First-principles data

Calculations on the Cu2O3Si(110) surface [Cmc21] (t_film = 4.7 Å) with HSE yield a specific surface energy of 0.47 J/m².